{"formula": "La3RhPd2Sn3", "sg": "P-62m", "xc": "r²SCAN", "principal EFG component Vzz at the La site [×10²¹ V/m²]": 6.51, "ηQ(La)": 0.36, "magnitude of the La quadrupole coupling constant [MHz]": 32.4, "highest ν_NQR(La) [MHz]": 6.85, "principal EFG component Vzz at the Rh site [×10²¹ V/m²]": 3.04, "ηQ(Rh)": 0.00}
{"formula": "Hg₃UTe₂Cl₆", "sg": "P2₁/c", "xc": "r2SCAN+rVV10", "principal EFG component Vzz at the Te site [×10²¹ V/m²]": -17.2, "ηQ(Te)": 0.24}